First-principles data

LAK with a full core hole on r2SCAN geometries gives an O atom (neighbours Ga at 1.83 Å (which has 4 O), In at 2.09 Å (5 O), In at 2.19 Å (5 O)) in InGaZnO4 in a low-density amorphous state at 5.24 g/cm³ (non-defective cell, melt-quench realization 4, spectrum broadened by 1 eV, photon energies calibrated using the experimental ZnO peak) (remark: not checked against measurements; a learned potential made the glass) a maximum cross-section σ_max of the 1st of 4 O K-edge absorption peaks of 1.11 Mb, an O K-edge absorption cross section at the 2nd of 4 peaks of 0.75 Mb, an O K-edge XAS peak height (absolute cross section, 3rd of 4 peaks) of 0.49 Mb and an O K-edge XAS intensity at the top of peak 4 of 4 (as a cross section) of 0.50 Mb.